Calculated properties

aqueous cleavage of the B-O bond of B(OH)2-OSi(OH)3 (a cluster model of borosilicate glass) by acetic acid, 1 M etchant, 3 more waters treated explicitly, associative channel / ωB97M-V/C-PCM//B3LYP-D4 (remark: this method missed its lab check; the change with temperature is unreliable) / log10 of the Eyring rate constant per bond (s⁻¹) at 80 °C and 1 M etchant: 1.4